Simulation summary

an isolated pair of neutral K and Zr atoms (lowest electronic state found, relative to the separate atoms) was studied in scalar-relativistic ωB97M-V (remark: not checked against measurements), where its potential energy of interaction with the atoms 2 Å apart equals 3.119 eV, its potential energy of interaction with the atoms 2.2 Å apart equals 1.446 eV, its potential energy of interaction with the atoms 2.4 Å apart equals 0.609 eV, its potential energy of interaction with the atoms 2.6 Å apart equals 0.114 eV and its potential energy of interaction with the atoms 2.8 Å apart equals -0.207 eV.